With PBEsol, we obtain for Na substituting for Mo in VMoO5 (P4/n) (1 in 4) (remark: doubtful) a density of states within about 0.4 eV of the Fermi energy of 0.304 states/eV per atom and a total magnetic moment per cell of 0.971 Bohr magnetons. With HSE12s, we obtain for the (100) surface of RhPd3 (I4/mmm) (7.7 Å film) a calculated energy band gap of 0.00 eV.